RPBE predicts that the (001) PbPd2Sm surface (space group Pmma) (remark: on (001), nearest to Pb) has a RPBE dissociative adsorption energy of CH4 (adjacent fragments) of 1.61 eV.

RPBE gives the (100) surface of Ta2Ga5Al (space group P21) (remark: on (100), C next to Ta, H to Ga and Ta) a RPBE dissociative adsorption energy of CH4 (adjacent fragments) of 0.63 eV.